Computed values

LaPdGa in P-6m2 was studied in MACE-MPA-0 (machine-learned potential), where its volume per atom equals 23.2 Å³ per atom.

Within r2SCAN, V3W2 in R-3m is found to have a lowest optical phonon frequency at Γ (imaginary shown as negative) of 156.0 cm⁻¹.

MgSiAs2 in Pna21 was studied in MACE-MPA-0 (machine-learned potential), where its volume per atom equals 24.3 Å³ per atom.

Within BLYP, Ti$_{2}$PtSi$_{2}$ in P4/mbm, tetragonal is found to have a mean density of states in a window of roughly ±0.2 eV centred on E$_{F}$ of 0.694 states/eV per atom.

Within HSE06, CaTaIr$_{2}$Al in I$\bar{4}$m2, tetragonal is found to have a volume per atom of 19.2 Å³ per atom.

Within PET-OMat-S+D3(BJ) (machine-learned potential), Zn$_{2}$SCl$_{2}$ in P$\bar{3}$m1, trigonal is found to have an incompressibility of 39 GPa.

NaIn2GaBr4 in P2/m was studied in GW (G0W0@r²SCAN), where its calculated lowest direct bandgap equals 2.521 eV.

Within PET-OMAD-S (machine-learned potential), Cs2SCl6 in Fm-3m is found to have a lowest optical phonon frequency at Γ (imaginary shown as negative) of 49.76 cm⁻¹.

PdSn2 in Fm-3m was studied in LDA (remark: without LO-TO splitting), where its ω$_{max}$(Γ) equals 145 cm⁻¹.

Zr$_{2}$Nb$_{5}$ in R$\bar{3}$m, rhombohedral was studied in SevenNet-l3i5 (machine-learned potential) (remark: doubtful: it relaxed to a cell whose proportions differ from the given one's by over 8%), where its incompressibility equals 134 GPa.

TeP$_{2}$O$_{6}$F$_{2}$ in P$\bar{3}$, trigonal (+1% biaxial strain in the (0001) plane, other dimensions held) was studied in HSE06+D3, where its calculated VBM–CBM gap equals 5.06 eV.

Mg$_{3}$N$_{2}$ in P6$_{3}$/mmc, hexagonal (-1.5% biaxial strain in the (0001) plane) was studied in LDA, where its volume per atom equals 11.9 Å³ per atom.